Computed values

| compound | symmetry | case | functional | remark | result | experiment |
|---|---|---|---|---|---|---|
| Ga₁₂Te₉SeS₂ | #157 | - | PET-MAD-S 1.6+D3(BJ) (machine-learned potential) | - | volume 28.2 Å^3/atom | - |
| TiIrO₄ | #65 | - | SevenNet-0 (machine-learned potential) | - | volume 11.0 Å^3/atom | - |
| ScTiN₂ | #166 | neutral vacant nitrogen site (Va_N), 28-atom cell | DFT (PBEsol) | - | N(E) within ~0.4 eV of E_F 0.302 states/eV per atom | - |
| Sb₂S₃ | #12 | freestanding sheet, 2 layers | PBEsol+D3 | - | EA 4.82 eV | - |
| TiAl | C2/m | (010) surface, 13.2 Å film | PET-OMat-S (machine-learned potential) | - | surface energy σ 1.85 J/m2 | - |
| Si₉C | #44 | - | DFT (LDA) | - | N(E) within ~0.2 eV of E_F 0.037 states/eV per atom | - |
| YScPt₂Bi₂ | #115 | - | DFT (PBEsol) | - | crystal density 11.12 g/cm3; nearest-neighbor distance averaged over all atoms 2.824 Å; average distance from Y to its 4 nearest neighbors 2.878 Å; average distance from Sc to its 4 nearest neighbors 2.797 Å | - |
| GeSiO4 | Cmmm | (100) surface, 9.2 Å film | WC | - | IP 7.80 eV | - |
| PtNiAl₂ (100) surface | #139 | 6.2 Å film | DFT (PBEsol) | - | surface energy σ 1.54 J/m2 | - |
| fcc La | Fm-3m | Cd substituting for La, 1 in 27 | r2SCAN+SOC | doubtful: it includes the strain energy of another functional's geometry | ΔE_sub -0.65 eV | - |
| PbCdTe2 | R3m | sheet, 1 layer | r2SCAN+D3(BJ) | - | cleaving energy 0.26 J/m2 | - |
| LuSc3Ga2Al2O12 | R3 | - | DFT (PBEsol) | doubtful: it includes the strain energy of another functional's geometry | energy of mixing ΔE_mix (reference states: Lu₂GaAlO₆ and Sc₂GaAlO₆, both in space group R3) 2.096 meV/atom | - |
| WRuN | #129 | carbon replacing nitrogen (C_N), 12.5% C | revTPSS | - | N(E) within ~0.4 eV of E_F 0.606 states/eV per atom | - |
| Cu₃Sn (0001) surface | #194 | 6.3 Å film | r2SCAN+SOC | doubtful: it includes the strain energy of another functional's geometry | surface energy σ 1.09 J/m2 | - |
| TlTaS₃ (010) surface | #62 | 6.9 Å film | rev-vdW-DF2 | - | IP 6.17 eV | - |
| NbAsP (100) surface | #12 | 12.1 Å film | DFT (PBE) | - | electron work function 4.58 eV | - |
| tetragonal SiS₂ (110) surface | #122 | 10.0 Å film | DFT (PBEsol) | - | IP 6.75 eV | - |
| MnCo | #187 | - | MEAM (force field) | - | volume 11.5 Å^3/atom | - |
| Li₃InGa (11-20) surface | #160 | 4.5 Å film | DFT (PBE) | - | electron work function 3.12 eV | - |
| Sc2In3AlN6 | - | (010) film, about 10 Å thick (on the ordered crystal's own axes), with Sb for the outermost N | rSCAN | - | electron work function 4.91 eV | - |
| 2H β-GaSe | - | - | r2SCAN+D3(BJ) | - | unit-cell parameter a 3.754 Å; unit-cell parameter c 16.06 Å; crystal density 5.038 g/cm3; nearest-neighbor distance averaged over all atoms 2.444 Å; mean interlayer d-spacing 8.030 Å | a = 3.749, c = 15.907 Å, density = 5.03 g/cm³ (hexagonal) |
| Cs₃ZnBr₅ | #140 | - | HSE06@PBE | - | calculated width of the largest electronic gap close to E_F 5.020 eV; calculated electronic gap between occupied and empty levels 5.020 eV | - |
| wurtzite ZnSe (10-10) surface | - | 6.9 Å film | HSE06@PBE | - | IP 6.33 eV | ZnSe (phase not stated): ionisation energy = 6.82 eV (photothreshold) |
| GeSiN2O | Cm | neutral Si vacancy, 30-atom cell, from the pure elements | DFT (LDA) | doubtful: it includes the strain energy of another functional's geometry | energy of formation 13.91 eV | - |
| β-cristobalite SiO₂ | #122 | neutral vacant silicon site (Va_Si), 24-atom cell | DFT (r2SCAN) | - | net magnetic moment of the simulation cell (spin only) 4 μ_B | - |
| BeCl₂ | #164 | - | PBE+D3(BJ) | doubtful | unit-cell parameter c 5.744 Å; mean interlayer d-spacing 5.744 Å | - |
| Hf₃S₅Se | #146 | freestanding sheet, 2 layers | HSE06@PBE | - | EA 4.73 eV | - |
| Cd10SeSTe8 | Cm | - | PET-MAD-S 1.6 (machine-learned potential) | - | volume 33.5 Å^3/atom | - |
| LaNi₂P₂ (100) surface | #139 | 6.0 Å film | DFT (PBE) | - | surface energy σ 1.30 J/m2 | - |
| ordered Hf₀.₂Zr₀.₈O₂ | #87 | neutral hafnium on the zirconium site (Hf_Zr), 45-atom cell | PBE0 | - | calculated width of the largest electronic gap close to E_F 5.751 eV; calculated electronic gap between occupied and empty levels 5.751 eV | - |
| CoPtGeSi (100) surface | #31 | 8.7 Å film | DFT (PBEsol) | - | N(E) within ~0.2 eV of E_F 0.600 states/eV per atom | - |
| NaC | I41/acd | - | AM05 | - | calculated minimum vertical band gap 3.585 eV | - |